Calculated properties

Within rVV10, an ultrathin sheet of triclinic Sb2SeTe2 [P-1] (1 layer) is found to have a formation energy of -0.1 eV per atom.

Within HSE06 hybrid DFT, Ga2SiGeO6 [P31m] is found to have a formation energy of -2.0 eV per atom.